graphite (carbon) (P6_3/mmc, no. 194), +2% [1-100] uniaxial strain, lateral dimensions fixed by vdW-DF3-opt1 → E_strain 10.66 meV/atom, uniaxial stress (+ tensile, − compressive) 20.40 GPa
Au2In2Sb (P-3m1, no. 164), under uniaxial strain of -4.5% in the [11-20] direction by PET-OMAD-S (machine-learned potential) → E_strain 2.056 meV/atom, uniaxial stress (+ tensile, − compressive) -0.595 GPa
γ′-tetracobalt nitride, (111) plane strained biaxially by +3% by SevenNet-0 (machine-learned potential) → E_strain 14.34 meV/atom, mean in-plane normal stress in the tension-positive convention 6.889 GPa
Hg3In3As2PSe3 (Cm), +4.5% biaxial strain in the (010) plane, other dimensions held by HSE → E_strain 43.90 meV/atom, mean in-plane normal stress in the tension-positive convention 4.640 GPa
TiAu4 (I4/m, no. 87), (110) plane strained biaxially by +1.6% by r²SCAN+D3(BJ)-ATM → E_strain 4.965 meV/atom, mean in-plane normal stress in the tension-positive convention 2.908 GPa
CGe2Si5 (P3m1), +1.5% shear strain between [11-20] and [1-100] by HSE → E_strain 0.801 meV/atom, stress in shear 0.989 GPa
Zn2Cd4SeTe5 (P3m1, no. 156), +3% equibiaxial strain in (0001), other strain components zero by CHGNet 0.3.0 (machine-learned potential) → E_strain 11.98 meV/atom, mean in-plane normal stress in the tension-positive convention 1.877 GPa
alpha′-Ag3In (Pm-3m), +3.38% shear strain between [001] and [110] by r²SCAN+SOC (remark: doubtful) → E_strain 0.895 meV/atom